Simulation summary

With DFT-r2SCAN, we obtain for Ca$_4$Mg(110) surface in I4/m (13.6 Å thick layer) a work function of 2.86 eV. Calculations on In$_2$GaAs$_2$Sb(10$\bar{1}$0) surface in P$\bar{3}$m1 (10.2 Å thick layer) with v2-sregTM yield a work function of 4.09 eV. With r2SCAN+D3(BJ), we obtain for Au$_6$Sn$_2$Bi(001) surface in C2/c (3.5 Å thick layer) a work function of 4.45 eV. Calculations on Zr$_3$GeO(100) surface in Cmcm (3.5 Å thick layer) with DFT-HSE06 yield a work function of 3.33 eV. With DFT-r2SCAN, we obtain for Ag$_3$CuIn$_3$(10$\bar{1}$1) surface in P6$_3$/mmc (7.6 Å thick layer) a work function of 4.05 eV. With DFT-HSE06, we obtain for Ti$_2$Ag(101) surface in I4/mmm (5.6 Å thick layer) a work function of 3.41 eV. With DFT-HSE06, we obtain for Ru$_2$Ir$_2$CuAl$_3$(11$\bar{2}$0) surface in R$\bar{3}$m (4.2 Å thick layer) a work function of 4.93 eV. Calculations on V$_4$Ru$_4$Ni$_5$(101) surface in I4/m (10.4 Å thick layer) with DFT-HSE06 yield a work function of 4.18 eV. Calculations on Ti$_4$SnC$_2$Se(11$\bar{2}$0) surface in P$\bar{6}$m2 (4.8 Å thick layer) with DFT-PBEsol yield a work function of 3.80 eV. With MVS, we obtain for NbSiC$_2$(100) surface in Pmn2$_1$ (9.5 Å thick layer) a work function of 4.17 eV. Calculations on Hf$_4$MoGe$_3$(101) surface in I4/mcm (9.3 Å thick layer) with DFT-r2SCAN yield a work function of 3.84 eV. Calculations on Ti$_2$PdN(11$\bar{2}$0) surface in R$\bar{3}$m (7.3 Å thick layer) with DFT-r2SCAN yield a work function of 3.49 eV.